First-principles data

## Pb2Si3C5 (space group #5), V_C⁰ (site 3 of 3), 30-atom supercell, elemental reference states
SCAN results
remark: doubtful: it includes the strain energy of another functional's geometry
E_form: 1.35 eV

## lonsdaleite (carbon), H_i⁰, 72-atom supercell, elemental reference states
SevenNet-l3i5 (machine-learned potential) results
E_form: 3.63 eV

## GeSi7 (space group #160), V_Si⁰ (site 3 of 7), Ge-rich limit, 32-atom supercell
PET-OMat-S (machine-learned potential) results
E_form: 2.62 eV

## W3GeSi5 (space group #8), V_Si⁰ (site 1 of 5), 27-atom supercell, elemental reference states
DFT-PBE results
E_form: 2.48 eV

## Ta2NbIr (space group Fm-3m), neutral Ir vacancy, 32-atom cell, from the pure elements
rev-vdW-DF2 results
remark: doubtful: it includes the strain energy of another functional's geometry
E_form: 4.67 eV

## TiNbRu4Al2 (space group #166), Ru_Al⁰, 32-atom supercell, elemental reference states
rev-vdW-DF2 results
remark: doubtful: it includes the strain energy of another functional's geometry
E_form: 2.52 eV

## Ga2AlN3 (space group #36), V_N⁰ (site 1 of 3), 24-atom supercell, elemental reference states
DFT-PBEsol results
E_form: 4.15 eV

## zinc(II) sulfide (space group #8), S_i⁰, Zn-rich limit, 30-atom supercell
DFT-r2SCAN results
E_form: 4.47 eV

## ThTc2Si2 (space group I4/mmm), neutral Si-on-Tc antisite, under +1.6% of biaxial strain in the (001) plane (on the ordered crystal's own axes), 25-atom cell, from the pure elements
AM05 results
remark: doubtful: it includes the strain energy of another functional's geometry
E_form: 0.48 eV

## cubic dititanium carbide, V_Ti⁰, C-rich limit, 24-atom supercell
DFT-PBE results
E_form: 3.82 eV

## SnGeO4 (space group #164), V_Ge⁰, 24-atom supercell, elemental reference states
SevenNet-0 (machine-learned potential) results
remark: doubtful: it includes the strain energy of another functional's geometry
E_form: 8.93 eV

## WRu (space group #187), W_Ru⁰, Ru-rich limit, 36-atom supercell
DFT-PBEsol results
E_form: 0.84 eV